Computed values

We ran GGA-PBEsol on MgZn4Se2Te3 (space group C2/m) (at 1.5 GPa) and found that its calculated band gap is 0.00 eV.
When As4 Cd1 Ga2 Sn1 (space group I-42m, no. 121) is calculated with r²SCAN, the calculated band gap is 0.20 eV.